Computed values

RuIr₁₁ [Cmmm, no. 65] by r²SCAN -> energy above competing phases 2 meV/atom, cohesive energy 7.08 eV/atom, states at Fermi level 0.78 per eV per atom